Calculated properties

We ran r²SCAN+rVV10 on RbEuCl3 in Pnma, #62 and found that its absolute value of eQV_zz/h at the europium nucleus is 29.6 MHz and its position of the highest-frequency peak in the europium NQR spectrum is 7.97 MHz.